We ran r2SCAN+rVV10 shifted to the HSE06 gap on (NH4)2C4N12 (C2/m, no. 12) and found that its optical absorption edge at 1 μm⁻¹ (direct transitions only) is 3.27 eV, its computed energy difference ΔE (absorption onset minus band gap) is 0.06 eV, its optical absorption edge at 10 μm⁻¹ (direct transitions only) is 4.12 eV, its absorption coefficient at 589 nm from direct transitions is 0.00 per μm and its photovoltaic efficiency limit of a 0.5 μm film from direct optical transitions is 0.6 %.
When La2NiRhO6 (C2/m) is calculated with r2SCAN+U, the C11 is 250 GPa, the C12 is 118 GPa, the C13 is 150 GPa, the C22 is 273 GPa, the C23 is 126 GPa and the C33 is 255 GPa.
We ran r2SCAN+rVV10 on C6H8Ag2N4O6S (P-1, no. 2) and found that its compression modulus is 30 GPa.
When RbO3 (P2_1/c, no. 14) is calculated with r²SCAN, the average Bader volume of Rb is 26.1 Å³ and the average Bader volume of O is 14.8 Å³.
We ran r²SCAN on CrFe3 (Cmmm, no. 65) and found that its saturation magnetization is 1.73 T and its degree of spin polarisation at the Fermi energy is 25 %.
We ran r²SCAN on Lu3Cu3Ga8 (Immm, no. 71) and found that its optical dielectric constant (real part, 633 nm) is 2.9 and its imaginary dielectric function ε_2(633 nm) is 33.
We ran r²SCAN on HfCo4Si2 (P42/mnm) and found that its plasma frequency is 3.30 eV, its square root of the mean-square Fermi velocity is 2.70 ×10⁵ m/s, its ρ_0 × λ is 14.6 ×10⁻¹⁶ Ω m², its lowest free-carrier plasma energy is 3.23 eV, its max. plasma freq. is 3.44 eV and its resistivity × MFP along the best axis is 14.4 ×10⁻¹⁶ Ω m².
When Sm3BiO3 (C2/m, no. 12) is calculated with r²SCAN, the m_e* is 1.60 m₀.
When Rb2SrPu3O12 (P-1) is calculated with r²SCAN, the electron effective mass at 21° from the normal to the ab plane is 3.9 m₀ and the electron effective mass m_e* at 6° to [1−10] is 8.1 m₀.
When Sc3Te2Se2 (C2/m, no. 12) is calculated with r2SCAN+rVV10 (remark: metallic, and in good metals electrons carry most of the heat), the Pugh's ratio B/G is 1.48, the longitudinal sound velocity is 4.40 km/s, the transverse elastic wave velocity v_t is 2.62 km/s, the mean acoustic wave velocity is 2.91 km/s, the θ_D is 293 K and the minimum phonon thermal conductivity is 0.62 W/m·K.
When LaPdGa2 (Cmmm, no. 65) is calculated with r²SCAN, the EFG V_zz (La) is 4.02 ×10²¹ V/m², the electric field gradient asymmetry η at the lanthanum nucleus is 0.16, the absolute value of eQV_zz/h at the lanthanum nucleus is 20.0 MHz, the position of the highest-frequency peak in the lanthanum NQR spectrum is 4.28 MHz, the EFG V_zz (Pd) is -5.76 ×10²¹ V/m² and the electric field gradient asymmetry η at the palladium nucleus is 0.15.
We ran r2SCAN+rVV10 on C16H11BrN2O3 (P-1, no. 2) and found that its average C Bader charge is 0.14 e, its average H Bader charge is 0.07 e, its average O Bader charge is -0.71 e, its average N Bader charge is -0.47 e and its average Br Bader charge is -0.06 e.
When Pu2Ir3Al (R-3m, no. 166) is calculated with r²SCAN, the volume per atom is 17.8 A^3/atom.
We ran r²SCAN on La6SnGe2 (Immm) and found that its per-atom electron population of the occupied La(5d) states is 2.2, its normalized first moment of the occupied La 5d projected density of states about E_F is -1.34 eV, its per-atom electron population of the occupied La(4f) states is 0.1, its normalized first moment of the occupied La 4f projected density of states about E_F is -1.13 eV, its per-atom electron population of the occupied Sn(5s) states is 1.4 and its normalized first moment of the occupied Sn 5s projected density of states about E_F is -7.02 eV.
We ran r2SCAN+rVV10 on C7H8Br2 (P-1) and found that its Pugh's ratio B/G is 3.03, its longitudinal sound velocity is 2.62 km/s, its transverse elastic wave velocity v_t is 1.25 km/s, its mean acoustic wave velocity is 1.41 km/s, its θ_D is 185 K and its minimum phonon thermal conductivity is 0.55 W/m·K.
When CsTlWCl6 (P312) is calculated with r2SCAN+U+rVV10, the per-atom electron population of the occupied Cl(3p) states is 5.5 and the VBM-referenced center of mass of the occupied Cl 3p partial DOS is -2.74 eV.
We ran r2SCAN+rVV10 on LiTl2SbSe4 (I-4, no. 82) and found that its formation energy from the elements is -0.51 eV atom⁻¹.
We ran r²SCAN on La4Pd12Si (Im-3m, no. 229) and found that its ε″ (interband, 0.5 eV) is 40, its ε″ (interband, 0.75 eV) is 24, its ε″ (interband, 1 eV) is 19, its ε″ (interband, 1.25 eV) is 23, its ε″ (interband, 1.5 eV) is 16 and its ε″ (interband, 2 eV) is 15.
We ran r²SCAN on V2Co9Ga (P4/mmm, no. 123) and found that its shortest V–Co bond length is 2.45 Å, its shortest Co–Co distance is 2.46 Å and its shortest Co–Ga bond length is 2.48 Å.
We ran r2SCAN+rVV10 on K5SiP3 (Pnma) and found that its volume per atom is 29.5 A^3/atom.
We ran r²SCAN on ZrRu4Sn3 (I4/mmm, no. 139) and found that its ε″ (interband, 0.5 eV) is 32, its ε″ (interband, 0.75 eV) is 23, its ε″ (interband, 1 eV) is 16, its ε″ (interband, 1.25 eV) is 14, its ε″ (interband, 1.5 eV) is 17 and its ε″ (interband, 2 eV) is 17.
When Y2MgCBi (P4/mmm) is calculated with r²SCAN, the computed band gap is 0.00 eV.
Measurements on BaBi4Ti4O15 (bismuth layer structure) find a density of 7.473 g/cm³ (theoretical (X-ray) density). We ran r²SCAN on tetragonal BaBi4Ti4O15 and found that its ρ_calc is 7.74 g/cm³.
When Sc2HfSb3 (I4/mmm, no. 139) is calculated with r2SCAN+rVV10, the formation energy from the elements is -0.92 eV atom⁻¹.